Calculated properties

Calculations on a random solid solution of LaxMg1−xCoGe (x = 0.75) in P4/nmm with DFT (r2SCAN) yield a mean nearest neighbour distances (La–Co) of 3.01 Å, a mean nearest neighbour distances (La–Ge) of 3.20 Å, a mean nearest neighbour distances (Mg–Co) of 2.74 Å and a mean nearest neighbour distances (Mg–Ge) of 3.14 Å.